{"compound": "Ti₅Re₃", "space_group": "P4/mmm", "method": "PBEsol", "average volume per atom [Å³ per atom]": 15}
{"compound": "CaLaNi", "space_group": "Cmcm", "method": "r2SCAN", "heat of formation [eV/atom]": -0.2}
{"compound": "Ba₂WO₄", "space_group": "I4/mmm", "method": "WC", "density of states within about 0.2 eV of the Fermi energy [states/eV per atom]": 0.360}
{"compound": "RbMg₄P₂Bi", "space_group": "P4/mmm", "method": "MVS", "m_h* (harmonic average over directions) [m_0]": 0.512}
{"compound": "ZrSnSSe₃", "space_group": "P3m1", "method": "LDA", "average volume per atom [Å³ per atom]": 24}
{"compound": "Nb3TiC2N2", "space_group": "Pmm2", "method": "PBEsol", "average volume per atom [Å³ per atom]": 11}
{"compound": "SrCa3Te2S2", "space_group": "Cmmm", "method": "WC", "conduction-band effective mass [m_0]": 0.34}
{"compound": "BaAgCuSi", "space_group": "R3m", "method": "PBEsol", "bulk elastic modulus [GPa]": 57}
{"compound": "Ca2RhAgN", "space_group": "P4/mmm", "method": "r2SCAN+D3(BJ)-ATM", "heat of formation [eV/atom]": -0.6}
{"compound": "In₂AlGaSe₄", "space_group": "I4̄2m", "method": "LDA", "longitudinal sound speed in the polycrystalline material [km/s]": 3.651, "polycrystalline transverse sound velocity [km/s]": 2.174, "elastic-constant Debye temperature T_D [K]": 248.1}
{"compound": "Ca₂VO₄", "space_group": "Fd3̄m", "method": "LDA", "remark": "doubtful: it includes the strain energy of another functional's geometry", "heat of formation [eV/atom]": -2.9}
{"compound": "CdPbO₃", "space_group": "R3̄", "method": "HISS+SOC", "calculated electronic band gap [eV]": 2.2}
{"compound": "AgZnScSe₃", "space_group": "Cm", "system": "in the AgZnGaSe₃ lattice", "method": "vdW-DF-cx", "calculated electronic band gap [eV]": 1.3}
{"compound": "Mg₄IrRhSn₂", "space_group": "P6̄m2", "method": "r2SCAN", "heat of formation [eV/atom]": -0.5}
{"compound": "Ge4Si3C", "space_group": "Pm", "system": "-3.6% biaxial strain in the (100) plane", "method": "r2SCAN", "density of states within about 0.2 eV of the Fermi energy [states/eV per atom]": 0.136, "strain energy E_s [meV atom⁻¹]": 34.06, "avg. in-plane stress (+ = tension) [GPa]": -8.385}
{"compound": "HfScIn", "space_group": "P4/nmm", "method": "PET-OMat-S (machine-learned potential)", "remark": "without LO-TO splitting", "highest-frequency Γ mode without LO–TO splitting [cm⁻¹]": 196}
{"compound": "YClBr₂", "space_group": "C2/m", "system": "(001) plane strained biaxially by +1.5%", "method": "LDA", "remark": "without LO-TO splitting", "highest-frequency Γ mode without LO–TO splitting [cm⁻¹]": 264}
{"compound": "TiZrSn2Sb2", "space_group": "P4mm", "method": "r2SCAN", "lowest zone-center optical phonon frequency (negative if imaginary) [cm⁻¹]": 72.85}
{"compound": "Sc₂In₃Ga₃N₈", "space_group": "P3m1", "method": "r2SCAN", "average volume per atom [Å³ per atom]": 14}
{"compound": "Ba₃SrSi₂S₈", "space_group": "C2", "method": "PBEsol", "static k value": 11}
{"compound": "CaMg5P4", "space_group": "P-3m1", "method": "r2SCAN", "heat of formation [eV/atom]": -1.0}
{"compound": "ZnScSe2", "space_group": "P4/mmm", "method": "r2SCAN", "average volume per atom [Å³ per atom]": 20}
{"compound": "KCdP", "space_group": "P6₃/mmc", "method": "TPSS", "calculated electronic band gap [eV]": 0.4}
{"compound": "VNb", "space_group": "Cmmm", "method": "HSE06", "remark": "doubtful: it includes the strain energy of another functional's geometry", "heat of formation [eV/atom]": 0.1}